First-principles data

the reaction IrCp(CO)2* → IrCp(CO)* + CO* on Ir(111) precovered with 5.6 CO per nm², 1.61 nm² cell / harmonic transition-state theory on optB88-vdW//rev-vdW-DF2 (remark: the same calculation in rev-vdW-DF2 missed its lab check on clean surfaces' barriers; an adsorbate's ring lies on the surface, and has nearly left its metal; may be too fast, as any rise to the separated fragments isn't counted) / base-10 logarithm of the forward reaction rate constant in s⁻¹ at 200 °C: 10.5 / base-10 logarithm of the forward reaction rate constant in s⁻¹ at 300 °C: 10.8 / base-10 logarithm of the forward reaction rate constant in s⁻¹ at 400 °C: 11.1